| Crystal | Space group | Method | Remark | Result |
|---|---|---|---|---|
| tetragonal Mg2Sc2Ni | I4/mmm | OFR2 | - | volume 19.7 Å³ per atom |
| CaYPd2 | P4/mmm | PET-OMat-S (machine-learned potential) | without LO-TO splitting | top optical phonon 200 cm⁻¹ |